{"compound": "α-cristobalite SiO2(101) slab bearing 4.9 single silanols (≡Si-OH) per square nanometer of surface", "system": "band of the rock of CH3 bonded to C (the lower in wavenumber of 2 such; 4 modes per cell) at the reacting site after the step O-H* + Ru(EtCp)(dmpd) → O-Ru(dmpd)* + EtCpH (dmpd = 2,4-dimethylpentadienyl), A_cell = 1.6 nm²", "method": "DFT (PBEsol)", "remark": "such values missed their lab check in r2SCAN+rVV10; the product may have lower forms", "intensity-weighted band center in the harmonic approximation [cm-1]": 995}